Computed values

According to r2SCAN+rVV10, the reaction SiHCl3(g) → SiCl3* + H* (dissociative adsorption) at the two atoms of one dimer (bare Si and bare Si) on clean Si(001)-2×1 (2.36 nm² cell) has a TS distance between the two Si atoms that become bonded of 3.01 Å, a d(H–Si) at the TS (bond formed) of 1.71 Å, a TS bond length of the Si–H bond that is cleaved of 1.59 Å and a lower limit of the transition-state imaginary frequency of 119 cm^-1.